{"compound": "Cs2PdF6", "space_group": "#225", "system": "+1% uniaxial strain along [111]", "method": "PBEsol", "average electron effective mass [m0]": 3.13}
{"compound": "WMo3Te8", "space_group": "#187", "system": "+2% uniaxial strain along [1-100]", "method": "rVV10", "remark": "doubtful", "average electron effective mass [m0]": 0.57}
{"compound": "Zr2N2O", "space_group": "#1", "system": "-4.5% uniaxial strain along [001]", "method": "PBE", "remark": "doubtful", "average electron effective mass [m0]": 0.92}
{"compound": "orthorhombic lead(II) chloride", "system": "+2.25% biaxial strain in the (010) plane", "method": "LDA", "remark": "doubtful", "average electron effective mass [m0]": 0.88}
{"compound": "NaTlO", "space_group": "#186", "system": "+1% biaxial strain in the (0001) plane", "method": "LDA", "average electron effective mass [m0]": 0.25}
{"compound": "CdInAlO4", "space_group": "R3m", "system": "-1% uniaxial strain along [0001]", "method": "PBE+D3", "remark": "doubtful: the differences between the cells may be largely numerical noise or rounding", "average electron effective mass [m0]": 0.21}
{"compound": "Ga3AlN4", "space_group": "#6", "system": "at 16 GPa", "method": "PBE", "average electron effective mass [m0]": 0.25}
{"compound": "Ba3ZrTi2O9", "space_group": "Pmm2", "method": "PBEsol", "average electron effective mass [m0]": 0.71}
{"compound": "NaLaHfSnO6", "space_group": "#82", "system": "-0.8% uniaxial strain along [110]", "method": "PBEsol", "average electron effective mass [m0]": 0.61}
{"compound": "MgGeN2", "space_group": "R-3m", "method": "PBEsol", "average electron effective mass [m0]": 0.39}
{"compound": "CdScInO4", "space_group": "R3m", "system": "+3% uniaxial strain along [0001], other dimensions held", "method": "PBE", "average electron effective mass [m0]": 0.23}
{"compound": "Ca2ScNbO6", "space_group": "#123", "method": "r2SCAN", "remark": "doubtful", "average electron effective mass [m0]": 0.45}
{"compound": "TiGe3O8", "space_group": "#71", "method": "MS2", "remark": "doubtful", "average electron effective mass [m0]": 0.55}
{"compound": "antifluorite lithium telluride", "space_group": "#225", "method": "PBE", "average electron effective mass [m0]": 0.36}
{"compound": "CdMg4O5", "space_group": "#119", "system": "-0.8% biaxial strain in the (001) plane", "method": "PBEsol", "average electron effective mass [m0]": 0.34}
{"compound": "PbSrTi2O6", "space_group": "#187", "method": "LAK", "average electron effective mass [m0]": 0.97}